bare (110)-oriented molybdenum surface, surface Mo atom (bonded to 10 Mo, and to Si of the adsorbate; level with the adsorbate-free surface's top heavy atom; one of 2 alike) beside reacted SiH2 (split into SiH (on Mo) and H (on Mo)), at a coverage of 0.89/nm² by r²SCAN on r²SCAN+rVV10 geometries (remark: other products may be lower) => initial-state Bader charge of Mo (no core hole) -0.02 e, Bader charge of Mo with the core hole (hole charge included) -0.51 e, max–min spread in initial-state Mo 3d5/2 chemical shifts among like atoms 0.22 eV